compound  symmetry  system  method  remark  result
wurtzite Ga0.75Sc0.25N with Y on 16.7% of the cation sites  -  stress-free, one quasi-random Ga28Sc12Y8N48 cell  LDA  not checked against measurements  longitudinal sound speed along c at open circuit 6.51 km/s
Nb on Mo's site beside an adatom of H in free-standing monolayer 2H-MoTe2  -  -  rev-vdW-DF2  the same atoms are lower as another defect; not checked against measurements  binding energy (positive if they attract) (between neutral defects) 1.14 eV
cubic AsB  F4̄3m, No. 216  P(B) defect, chemical potentials referenced to the elemental phases  HSE06  not checked against measurements  formation energy with Fermi level in mid gap 3.29 eV; most stable charge with Fermi level in mid gap 2 e; formation energy with Fermi level at valence band top (charge +2) 1.47 eV; formation energy with Fermi level at valence band top (charge +1) 2.41 eV; formation energy with Fermi level at valence band top (charge 0) 3.75 eV
free-standing (112) slab of tetragonal (P42/nmc) HfO₂ with 8 cation layers  -  planes indexed in a 3.6 × 3.6 × 5.2 Å lattice, strained by +1.5% along both in-plane axes, bare surfaces  LDA on r2SCAN+rVV10 geometries  not checked against measurements; it may have no barrier to the lower form; only metastable  surface energy (mean of both faces, relative to the equally strained crystal) 1.88 J/m²; energy relative to the bulk monoclinic (P21/c) phase without strain 690.6 meV per cation; magnitude of the difference between its faces' vacuum levels 0.74 eV
Al(C₂H₅)₂ adsorbate on the Al/Ir-terminated IrAl(110) facet  -  -  rev-vdW-DF2  -  net Bader charge on the adsorbate 0.94 e; work function change on adsorption (one adsorbate per 1.02 nm²) -0.73 eV; highest harmonic wavenumber of the adsorbate 2998 cm-1
dissociative electron attachment to gas-phase CH₃CF₂CH₃ producing CH₃CF₂⁻ and CH₃  -  parent molecule: 2,2-difluoropropane  PBE0-D3(BJ)//ωB97X-D3(BJ)  not checked against measurements  thermochemical threshold energy at 0 K 3.43 eV
*CoH(PF₃)₄ → *Co(PF₃)₄ + *H on CoSi₂(111) (Si-terminated)  -  -  RPBE//rev-vdW-DF2  -  energy of the transition state relative to the gas-phase reactant 1.59 eV
Ge(100)-(2×1):H with one H per dimer atom  -  reaction GeCl4 → GeCl3* + Cl*, surface cell area 1.28 nm², p = 10 Pa  transition-state theory on r2SCAN+rVV10  this method missed its lab check on sticking probabilities; from a constrained structure, not a true saddle; with estimated vibrations  Arrhenius activation energy of the reaction from the adsorbed state (250 °C) 1.07 eV; log10 of the prefactor of the reaction from the adsorbed state in s⁻¹ (250 °C) 12.4; log10 of the rate constant of the reaction from the adsorbed state in s⁻¹ (250 °C) 2.1; log10 of the reverse rate constant in s⁻¹ (250 °C) -1.0; log10 of the forward rate per site in s⁻¹, ignoring the reverse reaction (250 °C) -6.9
wurtzite Al₀.₆₇Sc₀.₃₃N doped with 12.5% Lu on the cation sites  -  zero external stress, single Al₂₆Sc₁₆Lu₆N₄₈ SQS cell, lowest-lying free (unconstrained) switching path found, 48-f.u. cell  HSE06 on r2SCAN+rVV10 geometries  not checked against measurements  switching barrier 51.2 meV per formula unit
In-Zn-O in the amorphous phase (In:Zn at. ratio 1:3)  -  O atom (bonded to 1 In and 3 Zn; 2.98 Å from the defect) at an O vacancy (charge 0; the missing O was bonded to 1 In and 3 Zn; nearest metals Zn at 1.7 Å, Zn at 1.9 Å, In at 2.2 Å, Zn at 2.4 Å and Zn at 3.1 Å)  HSE06 on r2SCAN geometries  such values missed their lab check; a learned potential made the glass; it may ionize in a larger cell; the sign means little, as η is near 1  quadrupole coupling C_Q of ¹⁷O -1.66 MHz
the gas-phase dissociative ionization e⁻ + Ru(CO)(NH3) → Ru(CO)⁺ + NH3 + 2 e⁻  -  -  ωB97M-V//ωB97X-D3(BJ)  not checked against measurements  thermochemical threshold energy at 0 K 8.56 eV
two-atom system of uncharged Kr and Tl in free space  -  energy: CM frame, scattering: classical, potential: repulsive part, state: lowest found  scalar-relativistic MP2  not checked against measurements  momentum-transfer cross section (at 100 eV) 5.49 Å²; momentum-transfer cross section (at 300 eV) 3.46 Å²; momentum-transfer cross section (at 1000 eV) 1.97 Å²; momentum-transfer cross section (at 3000 eV) 1.07 Å²